{"compound": "ErCo2Ge2", "space_group": "I4/mmm, no. 139", "method": "MACE-MPA-0 (machine-learned potential)", "ΔH_f [eV/atom]": -0.60}
{"compound": "NbVIr6", "space_group": "P-6m2, no. 187", "method": "DFT-PBEsol", "ΔH_f [eV/atom]": -0.55}